First-principles data

crystal & space group & system & functional & computed energy of the lowest unoccupied state relative to the highest occupied state [eV] \\
\hline
Ga2In5PSb6 & Cm, monoclinic & neutral Ga-site vacancy (site 1 of 2), calculated in a cell of 42 atoms & BEEF-vdW & 0.000 \\